DFT results

According to HSE06, a divacancy (V2) (v$_{\mathrm{Si}}$–v$_{\mathrm{Si}}$) in Si (charge -1, spin 1/2, about Cs symmetry, nucleus: Si with 3 Si at 2.34 to 2.35 Å, 5.89 Å from the atom with the most spin) (remark: the ground state is unsure; may not be the lowest state of this charge; may be spin-contaminated; not the lowest state that a search found; the isotropic part lacks core polarization) has an isotropic part of the ²⁹Si hyperfine tensor of 319 MHz and an anisotropic ²⁹Si hyperfine constant b (A∥ = a + 2b) of 49.0 MHz. At the LAK on r²SCAN geometries level, a Ga atom (bonded to 4 O; 3.74 Å from the defect) at an O vacancy holding two H (charge 0; as two H on metals; the missing O was bonded to 2 In and 2 Ga; nearest metals Ga at 1.8 Å, In at 2.1 Å, Ga at 2.4 Å, In at 2.5 Å and In at 3.6 Å) in amorphous InGaZnO$_4$ cooled from the melt at 270 K/ps (remark: such values missed their lab check; a learned potential made the glass) shows a NQCC C_Q for Ga-71 of 13.0 MHz. According to DD-PBE0 on HSE06 geometries, an oxygen divacancy (v$_{\mathrm{O}}$–v$_{\mathrm{O}}$) in α-Al$_2$O$_3$ (charge +1, spin 1/2, about Ci symmetry, nucleus: Al with 5 O at 1.84 to 1.95 Å, with the most spin, mean of 2 alike) has a ²⁷Al quadrupolar coupling constant of 7.04 MHz and a net unpaired spin inside the atomic Voronoi polyhedron of 0.174 electrons. According to scalar-relativistic PBE0, a neutral Be atom interacting with a neutral Ta atom in vacuum (lowest electronic state found, relative to the separate atoms) (remark: not checked against measurements; lacks spin-orbit coupling, which matters here) has an interaction potential at an internuclear distance of 1.3 Å of 9.799 eV, an interaction potential at an internuclear distance of 1.4 Å of 6.451 eV, an interaction potential at an internuclear distance of 1.5 Å of 4.190 eV, an interaction potential at an internuclear distance of 1.6 Å of 2.661 eV, an interaction potential at an internuclear distance of 1.8 Å of 0.687 eV and an interaction potential at an internuclear distance of 2 Å of -0.706 eV.